First-principles data

Q: What does r2SCAN linear response give for cubic Ni$_2$InO$_4$ [Fd$\bar{3}$m, No. 227] (transition: Curie)?
A: The mean-field Curie temperature by linear response is 271 K, the Curie-Weiss temperature by linear response is 271 K, the magnon bandwidth by linear response is 133 meV and the spin-wave stiffness by linear response is 274 meV Å².